DFT results

* monoclinic HfO2 in P21/c, N on O's site next to Sr on Hf's site, in its lowest form at each charge: r²SCAN (remark: the supercell may bias an open shell's anisotropy; not checked against measurements) lowest eigenvalue of the elastic dipole tensor in charge state +2, with the Fermi level at the VBM (positive for lattice expansion) 11.2 eV, middle eigenvalue of the elastic dipole tensor, charge state +2, E_F at the valence band maximum (positive for lattice expansion) 19.5 eV, largest elastic dipole eigenvalue at charge +2, Fermi energy at the valence-band maximum (positive if the lattice expands) 21.9 eV
* wurtzite gallium nitride in P6₃mc, (Si_{Ga}–Mn_{Ga}) defect complex, lowest-energy configuration for each charge state: HSE06 (remark: not checked against measurements) lowest eigenvalue of the elastic dipole tensor in charge state +1, with the Fermi level at the VBM (positive for lattice expansion) -9.7 eV, middle eigenvalue of the elastic dipole tensor, charge state +1, E_F at the valence band maximum (positive for lattice expansion) -3.1 eV, largest elastic dipole eigenvalue at charge +1, Fermi energy at the valence-band maximum (positive if the lattice expands) -1.1 eV